First-principles data

Sc₂S in No. 194
functional: r²SCAN
mean Sc Bader volume: 19.0 Å^3
mean S Bader volume: 24.2 Å^3

In₂Ni₃Mg₂ in No. 160
functional: r²SCAN
mean Mg Bader volume: 5.9 Å^3
mean Ni Bader volume: 18.4 Å^3
mean In Bader volume: 22.7 Å^3

Bi₃Ti₇ in No. 12
functional: r²SCAN
mean Ti Bader volume: 14.9 Å^3
mean Bi Bader volume: 30.1 Å^3

Ru₂BaB₂ in No. 139
functional: r²SCAN
mean Ba Bader volume: 27.2 Å^3
mean Ru Bader volume: 19.0 Å^3
mean B Bader volume: 12.6 Å^3

NpNaI₄ in No. 12
functional: r²SCAN+rVV10
mean Na Bader volume: 10.0 Å^3
mean Np Bader volume: 23.4 Å^3
mean I Bader volume: 52.4 Å^3

Y₂CaSi₂ in No. 127
functional: r²SCAN
mean Ca Bader volume: 14.6 Å^3
mean Y Bader volume: 19.8 Å^3
mean Si Bader volume: 31.7 Å^3

Ta₃MnMg₃N₈ in No. 166
functional: r²SCAN
mean Mg Bader volume: 4.7 Å^3
mean Mn Bader volume: 7.3 Å^3
mean Ta Bader volume: 9.8 Å^3
mean N Bader volume: 13.8 Å^3

BeSiAsP in No. 9
functional: r²SCAN
mean Be Bader volume: 2.5 Å^3
mean Si Bader volume: 10.6 Å^3
mean As Bader volume: 29.3 Å^3
mean P Bader volume: 28.7 Å^3

Sn₂Cs₃Br₅Cl₂ in No. 139
functional: r²SCAN+rVV10
mean Cs Bader volume: 41.9 Å^3
mean Sn Bader volume: 21.6 Å^3
mean Br Bader volume: 40.2 Å^3
mean Cl Bader volume: 40.4 Å^3

Ni₂FrTe₃ in No. 164
functional: r²SCAN+rVV10
mean Fr Bader volume: 43.3 Å^3
mean Ni Bader volume: 14.8 Å^3
mean Te Bader volume: 37.1 Å^3

Sr₂GeTe₄ in No. 40
functional: r²SCAN+rVV10
mean Sr Bader volume: 21.2 Å^3
mean Ge Bader volume: 19.4 Å^3
mean Te Bader volume: 46.3 Å^3

SrLaMg2 in P4/mmm
functional: r²SCAN
mean Sr Bader volume: 24.1 Å^3
mean La Bader volume: 35.5 Å^3
mean Mg Bader volume: 38.2 Å^3

Hg₃Gd in No. 194
functional: r²SCAN
mean Gd Bader volume: 18.4 Å^3
mean Hg Bader volume: 25.7 Å^3

ZnPd₉Hf₂ in No. 123
functional: r²SCAN
mean Hf Bader volume: 12.3 Å^3
mean Pd Bader volume: 16.5 Å^3
mean Zn Bader volume: 11.8 Å^3

Rh₃ScSb₂ in No. 12
functional: r²SCAN
mean Sc Bader volume: 11.9 Å^3
mean Rh Bader volume: 19.1 Å^3
mean Sb Bader volume: 20.6 Å^3

IrZrY in No. 62
functional: r²SCAN
mean Y Bader volume: 16.3 Å^3
mean Zr Bader volume: 16.1 Å^3
mean Ir Bader volume: 34.7 Å^3